DFT results

Q: What does r2SCAN meta-GGA give for lanthanum indium carbide (La6In2C) in Fm-3m, cubic?
A: The net magnetization is 0.16 μB/atom.

Q: What does r2SCAN meta-GGA give for the Tl-Bi compound TlBi2 in Cmmm, orthorhombic?
A: The net magnetization is 0.00 μB/atom.

Task: estimate the r2SCAN+rVV10 result for BeCN2 in P1, triclinic.
Answer: net magnetization 0.00 μB/atom

Q: What does r2SCAN+rVV10 give for barium strontium antimonide (BaSr2Sb2) in P-3m1, trigonal?
A: The net magnetization is 0.00 μB/atom.

Q: What does r2SCAN meta-GGA give for calcium niobium oxide (CaNbO3) in Imma, orthorhombic?
A: The net magnetization is 0.00 μB/atom.

Q: What does r2SCAN+rVV10 give for cesium potassium arsenide (Cs5KAs2) in P4/mmm, tetragonal?
A: The net magnetization is 0.00 μB/atom.

Task: estimate the DFT (PBE) result for CdBr2Cl4 in P2/m.
Answer: net magnetization 0.00 μB/atom

Task: estimate the r2SCAN meta-GGA result for lead niobium sulfide (PbNbS2) in P-6m2, hexagonal.
Answer: net magnetization 0.00 μB/atom

Task: estimate the DFT (PBEsol) result for zirconium molybdenum phosphide (Zr2Mo12P7) in P-6, hexagonal.
Answer: net magnetization 0.00 μB/atom

Q: What does r2SCAN+U give for copper nickel manganese oxide (CuNiMn2O6) in R3, rhombohedral?
A: The net magnetization is 0.30 μB/atom.

Task: estimate the r2SCAN meta-GGA result for the Th-Al compound ThAl2 in P6_3/mmc, hexagonal.
Answer: net magnetization 0.00 μB/atom

Q: What does r2SCAN meta-GGA give for the Ce-Rh-Ga compound Ce2Rh3Ga in R-3m, rhombohedral (remark: the magnetic order is undecided)?
A: The net magnetization is 0.24 μB/atom.

Q: What does r2SCAN meta-GGA give for the Y-Pd-Ag compound Y2PdAg2 in I4/mmm, tetragonal?
A: The net magnetization is 0.00 μB/atom.

Task: estimate the vdW-DF-cx result for LiBa2TcO6 in Fm-3m.
Answer: net magnetization 0.00 μB/atom

Task: estimate the r2SCAN meta-GGA result for olivine-type Mg2GeS4.
Answer: net magnetization 0.00 μB/atom

Task: estimate the r2SCAN meta-GGA result for Li9Zn2P2F7 in Pm.
Answer: net magnetization 0.00 μB/atom

Task: estimate the r2SCAN meta-GGA result for NaTaWS4 in Pmma.
Answer: net magnetization 0.00 μB/atom

Task: estimate the r2SCAN+U result for lithium molybdenum fluoride (Li2MoF5) in C2/m, monoclinic.
Answer: net magnetization 0.00 μB/atom

Task: estimate the optB86b-vdW result for CaMg4Sb2Te2 in P-3m1, trigonal.
Answer: net magnetization 0.00 μB/atom

Q: What does r2SCAN meta-GGA give for magnesium titanium carbide (MgTi2C) in P6_3/mmc, hexagonal?
A: The net magnetization is 0.00 μB/atom.

Q: What does HSE06 hybrid DFT give for potassium silver palladium chloride (K2AgPdCl5) in P4/mmm, tetragonal?
A: The net magnetization is 0.00 μB/atom.

Task: estimate the r2SCAN+rVV10 result for HgIBr in Cmc2_1, orthorhombic.
Answer: net magnetization 0.00 μB/atom

Q: What does DFT (PBEsol) give for CaY2Po3 in P-3m1, trigonal?
A: The net magnetization is 0.00 μB/atom.

Task: estimate the r2SCAN meta-GGA result for Al4CO3S in Cmc2_1, orthorhombic.
Answer: net magnetization 0.00 μB/atom